First-principles data

r2SCAN run on MgPtZn [F-43m] finished: atomic volume = 18.4 Å³ per atom
r2SCAN run on NTi3Zn3 [No. 227], Hf-on-Ti substitution, sublattice concentration 1/12 finished: energy of substitution = 0.13 eV
PBEsol run on BrCl3I2Rb2Te [No. 8] finished: enthalpy of formation = -1.21 eV per atom
revTPSS run on CaINSr [No. 186], neutral I vacancy, 32-atom simulation cell (remark: doubtful: the moment doesn't fit the electron count, so bands are partly filled on this k-mesh) finished: total spin moment m_s of the cell = 0.900 μB, maximum local spin moment = 0.018 μB